Simulation summary

Task: estimate the HSE06 hybrid DFT result for Mg8S6TeSe in I-42m.
Answer: calculated band gap 3.19 eV